DFT results

DFT-r2SCAN run on HfCu5Au6 [Immm] finished: reflectance (λ = 450 nm) = 57 %, reflectance (λ = 550 nm) = 60 %, reflectance (λ = 633 nm) = 63 %, reflectance (λ = 650 nm) = 64 %
DFT-r2SCAN run on LaNbPO [P4/nmm] finished: reflectance (λ = 450 nm) = 49 %, reflectance (λ = 550 nm) = 38 %, reflectance (λ = 633 nm) = 33 %, reflectance (λ = 650 nm) = 32 %
DFT-r2SCAN run on Ag2Au3Ga2 [C2/m] finished: reflectance (λ = 450 nm) = 70 %, reflectance (λ = 550 nm) = 74 %, reflectance (λ = 633 nm) = 76 %, reflectance (λ = 650 nm) = 76 %
DFT-r2SCAN run on La2Cu2GeSi [P-6m2] finished: reflectance (λ = 450 nm) = 40 %, reflectance (λ = 550 nm) = 40 %, reflectance (λ = 633 nm) = 45 %, reflectance (λ = 650 nm) = 45 %
DFT-r2SCAN run on Zr2Ta2Rh [I4/mmm] finished: reflectance (λ = 450 nm) = 57 %, reflectance (λ = 550 nm) = 56 %, reflectance (λ = 633 nm) = 59 %, reflectance (λ = 650 nm) = 60 %
DFT-r2SCAN run on La8Au2In [C2/m] finished: reflectance (λ = 450 nm) = 61 %, reflectance (λ = 550 nm) = 67 %, reflectance (λ = 633 nm) = 66 %, reflectance (λ = 650 nm) = 66 %
DFT-r2SCAN run on Ba2CuAu [Pmc21] finished: reflectance (λ = 450 nm) = 41 %, reflectance (λ = 550 nm) = 54 %, reflectance (λ = 633 nm) = 57 %, reflectance (λ = 650 nm) = 57 %
DFT-r2SCAN run on Nb4GeC2Sb [P-6m2] finished: reflectance (λ = 450 nm) = 52 %, reflectance (λ = 550 nm) = 49 %, reflectance (λ = 633 nm) = 56 %, reflectance (λ = 650 nm) = 56 %
DFT-r2SCAN run on Sc4Pd3Cu [P4/mmm] finished: reflectance (λ = 450 nm) = 23 %, reflectance (λ = 550 nm) = 38 %, reflectance (λ = 633 nm) = 58 %, reflectance (λ = 650 nm) = 62 %
DFT-r2SCAN run on Sc3Pd4Ge2Si2 [Immm] finished: reflectance (λ = 450 nm) = 49 %, reflectance (λ = 550 nm) = 49 %, reflectance (λ = 633 nm) = 49 %, reflectance (λ = 650 nm) = 49 %
DFT-r2SCAN run on Ni4Al11 [P-1] finished: reflectance (λ = 450 nm) = 61 %, reflectance (λ = 550 nm) = 65 %, reflectance (λ = 633 nm) = 66 %, reflectance (λ = 650 nm) = 67 %
r²SCAN+rVV10 run on Te3Se [Cmmm] finished: reflectance (λ = 450 nm) = 95 %, reflectance (λ = 550 nm) = 96 %, reflectance (λ = 633 nm) = 96 %, reflectance (λ = 650 nm) = 96 %